Simulation summary

Calculations on the point defect Au$_\text{Ge}$ in zinc-blende GeSi [F$\bar{4}$3m] with r²SCAN with HSE06 band edges (remark: further charges may be stable) yield a zero-phonon energy for electron capture at a centre of charge 0 of 0.58 eV, a Franck–Condon relaxation energy on electron trapping by the 0 charge state of 0.19 eV, a mean energy of the phonons coupled to electron capture by a center of charge 0 of 33 meV, a S (Huang–Rhys, lower bound) for e⁻ capture at q = 0 of 5.8, a classical nonradiative multiphonon (NMP) barrier for electron capture in charge state 0 of 0.20 eV and a PL band maximum ħω_max for radiative capture of a CBM electron in charge state 0 of 0.39 eV.
Calculations on Al on Sn's site in TiSn3O8 [Immm] (site 2b at 0 0.5 0.5) with r²SCAN with HSE06 band edges yield a zero-phonon energy for electron capture at a centre of charge 0 of 3.01 eV, a Franck–Condon relaxation energy on electron trapping by the 0 charge state of 1.14 eV, a mean energy of the phonons coupled to electron capture by a center of charge 0 of 54 meV, a S (Huang–Rhys, lower bound) for e⁻ capture at q = 0 of 21.2, a classical nonradiative multiphonon (NMP) barrier for electron capture in charge state 0 of 0.77 eV and a PL band maximum ħω_max for radiative capture of a CBM electron in charge state 0 of 1.87 eV.